Calculations on a neutral titanium antisite on the nickel site (Ti_Ni) in tetragonal Al₂Cu₂NiPtTi₂ (P4̄m2, tetragonal) (simulation box of 32 atoms) with r2SCAN yield a spin polarisation near the Fermi level of -3.48 %.

Calculations on a neutral chromium vacancy defect (Vac_Cr) in tetragonal CrHf₂N₄Ti (I4̄m2, tetragonal) (simulation box of 32 atoms) with r2SCAN yield a spin polarisation near the Fermi level of 10.26 %.

With HSE12s, we obtain for a neutral Er vacancy in ErIr2Si2 (I4/mmm) (25-atom cell) a spin polarisation near the Fermi level of 0.39 %, a net spin moment of the cell of 12.2 μB and a largest spin moment on one atom of 3.038 μB.

With r2SCAN, we obtain for cobalt on the palladium site (Co_Pd) (site 2 of 4) in tetragonal AgBi₂Pd₉ (P4/mmm, tetragonal) (1 out of 18) a spin polarisation near the Fermi level of -4.99 %, a net spin moment of the cell of 2.009 μB and a largest spin moment on one atom of 2.019 μB.